- C6NbTi5 (space group P2/m, monoclinic), neutral C vacancy (site 2 of 4), 24-atom cell, from the pure elements: LDA (remark: doubtful: it includes the strain energy of another functional's geometry) formation energy E_f 1.12 eV
- AlIrSc2 (space group Fm-3m, cubic), neutral Al vacancy, 32-atom cell, from the pure elements: MACE-MPA-0 (machine-learned potential) formation energy E_f 0.46 eV
- SrMg8Zn4 (space group C2/m), neutral Zn vacancy, 26-atom cell, from the pure elements: mBEEF (remark: doubtful: it includes the strain energy of another functional's geometry) formation energy E_f 1.23 eV
- ordered Sn0.125Ge0.25Si0.625 (space group P-42m, tetragonal), neutral Cu interstitial, 32-atom cell, from the pure elements: HSE06 (remark: doubtful: it includes the strain energy of another functional's geometry) formation energy E_f 1.65 eV